DFT results

compound & space group & system & method & magnetic moment [μB per atom] \\
\hline
RhCoAs & Pnma & uniaxial [010] strain of +3.6% & LDA & 0.00 \\
TiAu & Pm-3m & lattice parameters set to TiPd values & AM05 & 0.06 \\
LiScMn2O4 & P4/mmm & lattice parameters set to LiScFe2O4 values & optB88-vdW & 0.78 \\
MnSe & Pmc21 & - & revPBE & 0.00 \\